{"compound": "CaBiVO5", "space_group": "Pbca", "method": "r2SCAN meta-GGA", "static relative permittivity": 14}
{"compound": "LaCu7O12", "space_group": "Im-3", "method": "r2SCAN and PBEsol+U", "static relative permittivity": 51}
{"compound": "Bi2WO6", "space_group": "Pca21", "method": "r2SCAN meta-GGA", "static relative permittivity": 41, "observed": "static permittivity = 60 (russellite, 298 K)"}
{"compound": "ScInO3", "space_group": "R-3", "method": "r2SCAN meta-GGA", "static relative permittivity": 15}
{"compound": "Cu4TiS4", "space_group": "I-42m", "method": "r2SCAN meta-GGA", "static relative permittivity": 10}
{"compound": "PtP2O6", "space_group": "Pmna", "method": "r2SCAN meta-GGA", "static relative permittivity": 5}
{"compound": "Mg2FeTeO6", "space_group": "P1", "method": "r2SCAN+U and HSE06", "static relative permittivity": 10}
{"compound": "titanium orthosilicate (TiSiO4)", "space_group": "F-43m", "method": "r2SCAN meta-GGA", "remark": "has imaginary modes", "static relative permittivity": 5, "observed": "Ti0.5Si0.5O2 (alloy): static permittivity = 23 (sol-gel film calcined at 600 C, 0.5 kHz to 13 MHz, approximate)"}
{"compound": "VO(SeO3)", "space_group": "P21/c", "method": "r2SCAN+U and HSE06", "static relative permittivity": 9}
{"compound": "monoclinic GaAlO3", "method": "r2SCAN meta-GGA", "static relative permittivity": 10}
{"compound": "La2MgMnO6", "space_group": "R-3", "method": "r2SCAN+U and HSE06", "static relative permittivity": 26}
{"compound": "Ba2ZrTiO6", "space_group": "Fm-3m", "method": "r2SCAN meta-GGA", "static relative permittivity": 130}
{"compound": "molybdenum sulfide selenide (MoSeS)", "space_group": "P-6m2", "method": "r2SCAN and r2SCAN+rVV10", "static relative permittivity": 13}
{"compound": "BiGaTeO6", "space_group": "P-31c", "method": "r2SCAN meta-GGA", "static relative permittivity": 24}
{"compound": "CaAl2Si2O8", "space_group": "P-3c1", "method": "r2SCAN meta-GGA", "static relative permittivity": 6, "observed": "CaAl2Si2O8 (anorthite, P-1): static permittivity = 7.4 (ceramic, microwave frequency)"}
{"compound": "MgCO3", "space_group": "P321", "method": "r2SCAN meta-GGA", "static relative permittivity": 7, "observed": "MgCO3 (R-3c): static permittivity = 8.1 (291 K, at 200 kHz)"}
{"compound": "double perovskite La2CoRuO6", "method": "r2SCAN+U and HSE06", "static relative permittivity": 21}
{"compound": "LaGeS3", "space_group": "P21/c", "method": "r2SCAN meta-GGA", "static relative permittivity": 15}
{"compound": "Suzuki-type Li6VCl8", "method": "r2SCAN+U and HSE06", "static relative permittivity": 10}
{"compound": "scheelite YLF", "method": "r2SCAN meta-GGA", "static relative permittivity": 8}
{"compound": "NaEuAsS4", "space_group": "Ama2", "method": "PBEsol+U", "static relative permittivity": 10}
{"compound": "Gd2ReO5", "space_group": "P4/n", "method": "r2SCAN and HSE06", "static relative permittivity": 20}
{"compound": "BaCa5Te6", "space_group": "C2/m", "method": "r2SCAN and r2SCAN+rVV10", "static relative permittivity": 12}
{"compound": "LiAsF6·H2O", "space_group": "Imma", "method": "r2SCAN meta-GGA", "static relative permittivity": 5}
{"compound": "CoFeF5", "space_group": "Immm", "method": "r2SCAN+U and HSE06", "static relative permittivity": 11}
{"compound": "LiSr3As2H", "space_group": "Pnma", "method": "r2SCAN meta-GGA", "static relative permittivity": 16}
{"compound": "chromium(II,III) fluoride (Cr2F5)", "space_group": "C2/c", "method": "r2SCAN+U and HSE06", "static relative permittivity": 5}
{"compound": "CaCu3Cr2Sb2O12", "space_group": "Pn-3", "method": "r2SCAN+U and HSE06", "static relative permittivity": 13}
{"compound": "Ag2HgGeTe3S", "space_group": "Cm", "method": "r2SCAN and r2SCAN+rVV10", "static relative permittivity": 16}
{"compound": "TiGeTe6", "space_group": "C2/m", "method": "r2SCAN and r2SCAN+rVV10", "static relative permittivity": 44}
{"compound": "ordered Ga0.5Al0.5Sb", "space_group": "P-4m2", "method": "r2SCAN and r2SCAN+rVV10", "static relative permittivity": 14}
{"compound": "TlIn5S6", "space_group": "P21/m", "method": "r2SCAN and r2SCAN+rVV10", "static relative permittivity": 20}